[PBEsol on HSE06 geometries] 3C-carborundum, Zn substitutional on Si, 3C polytype, q = +1, S = 3/2, ~Td: net spin on all the C atoms = 2.56 electrons, net spin on all the Si atoms = 0.23 electrons, net spin on all the Zn atoms = 0.21 electrons
[r2SCAN on HSE06 geometries] C in Fd-3m, Y on C's site, charge 0, spin 1/2, about Cs symmetry: net spin on all the C atoms = 0.88 electrons, net spin on all the Y atoms = 0.12 electrons
[hybrid DFT (HSE06)] monoclinic hafnium(IV) oxide, C substitutional on O complexed with Cu in an interstitial position, charge state 0, total spin 1/2, O site with CN = 4 (avg. O–Hf 2.20 Å), point group ≈ C1: net spin on all the C atoms = 0.62 electrons, net spin on all the Cu atoms = 0.11 electrons, net spin on all the Hf atoms = 0.10 electrons, net spin on all the O atoms = 0.17 electrons